formula  symmetry  system  functional  remark  formation energy [eV]
TiTa3  P4/mmm  neutral Ti-site vacancy, 32-atom host supercell, Ti-rich regime  PET-OMAD-S (machine-learned potential)  -  2.66
CrMnCoSi  F-43m  neutral Mn-on-Si antisite, 32-atom cell, from the pure elements  DFT-PBEsol  doubtful  1.75
Ta3Ge2  P4/mbm  neutral Ge-site vacancy, 30-atom host supercell, Ge-rich regime  DFT-r2SCAN  -  1.28
Ge3Si11  Cm  neutral Si vacancy (site 2 of 11), 28-atom cell, Si-rich  DFT (LDA)  doubtful: it includes the strain energy of another functional's geometry  3.65
Au2Cu4Sn3Bi3  P3m1  neutral Cu-site vacancy (site 1 of 4), 36-atom cell, chemical potentials of the pure elements  DFT-r2SCAN  -  0.16
ordered GaAs0.25Sb0.75  P-4m2  neutral Cu interstitial defect, 32-atom cell, chemical potentials of the pure elements  DFT-PBEsol  -  1.41
Ba4IrCuZn2  P-6m2  neutral Cu-site vacancy, 32-atom cell, chemical potentials of the pure elements  optPBE-vdW  doubtful: it includes the strain energy of another functional's geometry  0.68
V2Ir3Zn  P4/mmm  neutral Zn antisite on the vanadium site, 24-atom cell, chemical potentials of the pure elements  DFT-HSE06  doubtful: it includes the strain energy of another functional's geometry  0.44
Ti3Fe8Pt  P3m1  neutral Ti antisite on the Fe site (site 2 of 4), 36-atom cell, chemical potentials of the pure elements  DFT-r2SCAN  doubtful  -0.15
La2YPt2  P4/mbm  neutral Y antisite on the Pt site, 30-atom cell, chemical potentials of the pure elements  DFT-r2SCAN  -  4.04
Mg4Zn3O7  R3  neutral Zn-site vacancy, 28-atom cell, chemical potentials of the pure elements  MACE-MPA-0 (machine-learned potential)  -  3.33
HfAuIn  I4/mmm  neutral In-site vacancy, 30-atom cell, chemical potentials of the pure elements  PET-OMAD-S (machine-learned potential)  -  1.14
BeZn3SeTe3  Cm  neutral Se antisite on the Te site (next to 4 Zn), 32-atom cell, chemical potentials of the pure elements  DFT-r2SCAN  -  -0.64
Mg6SiO8  Fm-3m  neutral O-site vacancy (6-fold site), 60-atom cell, chemical potentials of the pure elements  DFT-HSE06  doubtful: it includes the strain energy of another functional's geometry  7.08
TiPt9Pd2  P4/mmm  neutral Pd-site vacancy, 24-atom cell, chemical potentials of the pure elements  DFT-HSE06  doubtful: it includes the strain energy of another functional's geometry  0.94
Na2AcYSe4  P2/m  neutral Ac antisite on the Y site, 32-atom cell, chemical potentials of the pure elements  MACE-MPA-0 (machine-learned potential)  -  -0.08
ordered NbS0.5Se1.5  P-6m2  neutral N interstitial defect, 36-atom cell, chemical potentials of the pure elements  PET-OMat-S (machine-learned potential)  doubtful: it includes the strain energy of another functional's geometry  1.36
ScCo4Zn  F-43m  neutral Co antisite on the Zn site, 24-atom cell, chemical potentials of the pure elements  DFT-r2SCAN  -  0.46
Ga5AlAs2Sb4  Pmm2  neutral As-on-Ga antisite (site 1 of 5), 24-atom cell, from the pure elements  DFT-r2SCAN  -  1.81
Ca2RhGeSn  C2/m  neutral Ca vacancy (6-fold site), 30-atom cell, from the pure elements  MACE-MPA-0 (machine-learned potential)  -  2.22
La2Pt4InSi3  P-4m2  neutral Pt-site vacancy (site 2 of 3), 30-atom cell, chemical potentials of the pure elements  MACE-MPA-0 (machine-learned potential)  -  1.96
NiSO4  Cmcm  neutral S self-interstitial, 48-atom cell, chemical potentials of the pure elements  DFT-r2SCAN  not the ground state  4.18
Sc5AuAl4  P4/mmm  neutral Sc-site vacancy (site 3 of 3), 40-atom cell, chemical potentials of the pure elements  DFT-HSE06  doubtful: it includes the strain energy of another functional's geometry  1.47
TaWS3Se  -  neutral S-site vacancy (site 2 of 3) in a sheet, 36-atom cell, chemical potentials of the pure elements  DFT-HSE06  doubtful: it includes the strain energy of another functional's geometry  2.88
Mg2Cd5Se2Te5  Cm  neutral Se antisite on the Cd site (site 4 of 5), 42-atom cell, chemical potentials of the pure elements  DFT-r2SCAN  -  2.44
CaSnO3  P21/c  neutral Ca-site vacancy, 40-atom cell, chemical potentials of the pure elements  DFT-HSE06  doubtful: it includes the strain energy of another functional's geometry  10.16
Mo2NiAl9  P1  neutral Al-site vacancy (site 4 of 5), 36-atom cell, chemical potentials of the pure elements  DFT-HSE06  doubtful: it includes the strain energy of another functional's geometry  1.81
ordered ScAs0.25Sb0.75  Cmmm  neutral Sb antisite on the As site, 32-atom cell, chemical potentials of the pure elements  DFT-PBEsol  -  0.74
Sc4PdZnAl2  R-3m  neutral Sc antisite on the Zn site, 32-atom cell, chemical potentials of the pure elements  optB88-vdW  doubtful: it includes the strain energy of another functional's geometry  1.10
Ga5Al7  C2/m  neutral Ga antisite on the Al site (next to 7 Al and 5 Ga), 36-atom host supercell, Al-rich regime  DFT-HSE06  doubtful: it includes the strain energy of another functional's geometry  -0.07
MnCu14Zn  Amm2  neutral Cu-site vacancy (site 2 of 7), 48-atom cell, chemical potentials of the pure elements  MACE-MPA-0 (machine-learned potential)  -  1.10
Ba2Ag2Se3  P-1  neutral Ag-site vacancy (site 2 of 2), 28-atom cell, chemical potentials of the pure elements  DFT-r2SCAN  -  0.95